Simulation summary

When a Ru atom (in H2O4Ru; bonded to 4 O, and to 3 Si of the surface) of reacted RuO4 (split into Ru (on Si), 2 × OH (with H from the slab, on Si) and 2 × O (on Si)) on Si(111), with one H on each top Si atom (coverage 0.87 per nm²) is calculated with r2SCAN ΔSCF on r2SCAN+rVV10 geometries (remark: not checked against measurements; other products may be lower; less sure for a transition metal in a compound), the initial-state part of the Ru 3d5/2 shift (relative to Ru bonded to 4 O in gaseous RuO4) is -8.99 eV.
We ran r2SCAN ΔSCF on r2SCAN+rVV10 geometries on a Ru atom (in C14H17Ru; bonded to 10 C) of the adsorbed product of the step Ru(EtCp)2 → C14H17Ru* + H* (Ru(EtCp)2 dissociates at a C-H bond of an ethyl's CH3) on clean Ru(0001) (coverage = 0.99/nm2) (remark: not checked against measurements; the product may have lower forms; less sure for a transition metal in a compound) and found that its initial-state part of the Ru 3d5/2 shift (relative to Ru bonded to 10 C in gaseous Ru(EtCp)2, after adding the adsorbate-free surface's work function) is 2.23 eV.